DFT results

## a-HfO₂ with an OH site density of 6.7 sites/nm², reaction O-H* + Hf(MeCp)2Me(OMe) → O-Hf(MeCp)2Me* + MeOH (Hf(MeCp)2Me(OMe) = methoxo(methyl)bis(methylcyclopentadienyl)hafnium) at a full inhibitor layer of acetylacetone (enol) (bound by Hacac + OH* → C5H7O2* + H2O; 3.3 per nm²), less one molecule per cell,, surface cell area 1.19 nm²
rev-vdW-DF2//r²SCAN+rVV10 results
remark: not checked against measurements; a surface atom is drawn up, over an unknown barrier; one patch of a glass that a learned potential made
reaction energy including product desorption, relative to the separated reactants: 0.76 eV

## wurtzite ZnO, vacant Zn site (VZn), total magnetization (μB): 1 for q = -1, 0 for q = -2
DFT (r2SCAN) results
remark: such values missed their lab check
Franck–Condon energy EFC in final charge state -1, from the ground-state geometry of initial charge state -2: 0.25 eV
Huang–Rhys factor S for relaxation in charge state -1 from the geometry of charge state -2: 4.7
1D effective phonon energy ħΩ, charge -1, -1/-2 CCD: 25 meV
Franck–Condon energy EFC in final charge state -2, from the ground-state geometry of initial charge state -1: 0.27 eV
Huang–Rhys factor S for relaxation in charge state -2 from the geometry of charge state -1: 5.0
1D effective phonon energy ħΩ, charge -2, -1/-2 CCD: 29 meV

## beta-Si₃N₄ (P6₃/m), pair made of Si-site P and a H interstitial defect (P_Si–Hᵢ), charge state 0
DFT (r2SCAN) results
q_Bader(Si) for one atom 3.3 Å from the defect center: 3.09 e
q_Bader(N) averaged over 2 atoms 3.3 Å from the defect center: -2.30 e

## the aqueous cleavage of the Ge-Si bond of Ge(OSiH3)2(SiH3)-SiH3 (a cluster model of SiGe under its native oxide) by water, 3 further explicit waters, in pure water, direct path with no adduct
ωB97M-V/SMD//B3LYP-D4 results
remark: this method missed its lab check; ωB97M-V's barriers for Ge and SiGe are far above those from measured etch rates
gas-phase electronic contribution to the activation free energy at 25 °C: 139.1 kJ mol⁻¹
contribution of implicit solvation to the free energy of activation at 25 °C: -35.2 kJ mol⁻¹
contribution of the zero-point energy change to the free energy of activation at 25 °C: 4.0 kJ mol⁻¹
thermal enthalpy term ΔH‡_therm of the Gibbs energy of activation at 25 °C: -3.3 kJ mol⁻¹
entropy correction (-TΔS) to the Gibbs activation energy at 25 °C: 53.2 kJ mol⁻¹

## N at the Σ5 (210)[001] symmetric tilt grain boundary in fcc Ir, interstitial, 1.21 solute atoms per nm²
PBEsol with spin–orbit coupling + Landauer transport results
remark: the same calculation in r2SCAN missed its lab check on pure metals' clean boundaries; may not be converged
additional specific resistance due to the solute: 0.050 fΩ m²
resistance-area product: 0.549 fΩ m²
mean electron reflection probability: 51.8 %
area-normalized Landauer conductance: 0.9431 ×10¹⁵ S/m²

## gas-phase dissociative electron attachment e⁻ + SiMeBr2 → SiBr2 + CH3⁻
B2GP-PLYP-D3(BJ)//ωB97X-D3(BJ) results
remark: not checked against measurements
thermochemical onset at 0 K: 2.09 eV

## clean GaN (11-20), reaction In (adatom) + Ga (top layer) → In (top layer) + Ga (adatom) (an adatom's exchange into the top layer), 1.14 nm² supercell
HSE06-D3(BJ)//r²SCAN+rVV10 results
remark: not checked against measurements; its electronic state is in doubt
activation barrier: 2.32 eV
ΔE‡_rev: 0.98 eV

## Ce-doped InGaZnO₄ (R3m, 25% of In sites substituted, 3.1×10²¹ cm⁻³), Ga and Zn ordered into separate layers, periodic impurities in the neutral charge state, lattice vectors from r2SCAN before doping, SOC off
TASK on r²SCAN geometries results
remark: not checked against measurements; dopant states pin the Fermi level, so the carrier count is an estimate
mean energy of the minority-spin Ce f level in the conduction band (above the valence band edge): 5.41 eV
bottom of the minority-spin Ce f level in the conduction band (above the valence band edge): 5.18 eV
top of the minority-spin Ce f level in the conduction band (above the valence band edge): 5.78 eV
filling of the minority-spin Ce f level in the conduction band: 0.0 %
share on Ce of the minority-spin Ce f level in the conduction band: 94 %